{"compound": "Rb2NiBr5", "space_group": "I4mm", "system": "(100) slab, 7.4 Å thin film", "method": "MACE-MPA-0 (machine-learned potential)", "surface energy [J/m2]": 0.07}
{"compound": "La3Co2Ge4", "space_group": "C2/m", "system": "(010) slab, 6.2 Å thin film", "method": "DFT (r2SCAN)", "remark": "doubtful: it includes the strain energy of another functional's geometry", "surface energy [J/m2]": 1.33}
{"compound": "Ga2Al2N3P", "space_group": "R3m", "system": "(11-20) slab, 6.5 Å thin film", "method": "DFT (r2SCAN)", "surface energy [J/m2]": 1.03}
{"compound": "VMoP2", "space_group": "P-3m1", "system": "(10-10) slab, 5.4 Å thin film", "method": "vdW-DF3-opt1", "remark": "doubtful: it includes the strain energy of another functional's geometry", "surface energy [J/m2]": 1.97}
{"compound": "zirconium dodecaboride", "space_group": "Fm-3m", "system": "(001) slab, 11.0 Å thin film", "method": "hybrid DFT (HSE06)", "remark": "doubtful: it includes the strain energy of another functional's geometry", "surface energy [J/m2]": 4.18}
{"compound": "CaCu2Al", "space_group": "R3m", "system": "(11-20) slab, 8.3 Å thin film", "method": "SevenNet-0 (machine-learned potential)", "surface energy [J/m2]": 0.91}
{"compound": "Al2NP", "space_group": "R3m", "system": "(11-20) slab, 5.2 Å thin film", "method": "DFT (r2SCAN)", "surface energy [J/m2]": 0.89}
{"compound": "Nb4NiP", "space_group": "P4/mcc", "system": "(101) slab, 3.8 Å thin film", "method": "DFT (r2SCAN)", "surface energy [J/m2]": 2.21}
{"compound": "CuInSn", "space_group": "R-3m", "system": "(11-20) slab, 8.9 Å thin film", "method": "vdW-DF-cx", "remark": "doubtful: it includes the strain energy of another functional's geometry", "surface energy [J/m2]": 0.82}
{"compound": "Sc5Ir4In", "space_group": "P4/mmm", "system": "(110) surface, 8.8 Å film", "method": "DFT (PBEsol)", "surface energy [J/m2]": 1.81}
{"compound": "Ru4FeAl5", "space_group": "P4/mmm", "system": "(110) slab, 8.4 Å thin film", "method": "MACE-MPA-0 (machine-learned potential)", "surface energy [J/m2]": 2.09}
{"compound": "YCo2Ge2", "space_group": "P4/nmm", "system": "(100) surface, 6.0 Å film", "method": "DFT-LDA", "remark": "doubtful: it includes the strain energy of another functional's geometry", "surface energy [J/m2]": 1.79}